DFT results

HSE06 run on SnHgCu2SeS3 (Cm), F_Se finished: ε(+/0) − E_v = 0.62 eV, E_c − ε(+/0) = 0.00 eV
HSE06 run on Hf3SnO8 (hafnium tin oxide) (P2), Sn_i (remark: further charges may be stable) finished: ε(4+/2+) − E_v = 3.32 eV, E_c − ε(4+/2+) = 2.18 eV, ε(2+/0) − E_v = 4.20 eV, E_c − ε(2+/0) = 1.31 eV
HSE06 run on Sr3Ge2B6O16 (P-1), Al on Ge's site (remark: further charges may be stable) finished: ε(0/-) − E_v = 0.78 eV, E_c − ε(0/-) = 5.82 eV
HSE06 run on InGa2As3 (indium gallium arsenide) (Cc), As_In finished: ε(2+/+) − E_v = 0.46 eV, E_c − ε(2+/+) = 0.55 eV, ε(+/0) − E_v = 0.79 eV, E_c − ε(+/0) = 0.21 eV
DD-RSH-CAM run on ordered Hg0.75Cd0.25S (Pmn21), S_Cd (remark: further charges may be stable) finished: ε(4+/3+) − E_v = 0.20 eV, E_c − ε(4+/3+) = 0.92 eV, ε(3+/2+) − E_v = 0.22 eV, E_c − ε(3+/2+) = 0.90 eV, ε(2+/+) − E_v = 0.46 eV, E_c − ε(2+/+) = 0.66 eV
HSE06 run on CsGaSe3 (cesium gallium selenide) (P21/c), P_Se, Wyckoff position 4e at (0.05, 0.68, 0.86) (remark: further charges may be stable) finished: ε(+/-) − E_v = 0.89 eV, E_c − ε(+/-) = 1.84 eV
DD-RSH-CAM run on CdZnGe2P4 (I-4), Zn vacancy (remark: further charges may be stable) finished: ε(2+/+) − E_v = 0.43 eV, E_c − ε(2+/+) = 1.49 eV, ε(+/0) − E_v = 0.47 eV, E_c − ε(+/0) = 1.44 eV, ε(0/2-) − E_v = 0.55 eV, E_c − ε(0/2-) = 1.37 eV
DD-RSH-CAM run on LaV3O9 (P21/m), V on La's site finished: ε(2+/+) − E_v = 1.97 eV, E_c − ε(2+/+) = 3.70 eV, ε(+/0) − E_v = 2.19 eV, E_c − ε(+/0) = 3.48 eV, ε(0/-) − E_v = 2.51 eV, E_c − ε(0/-) = 3.16 eV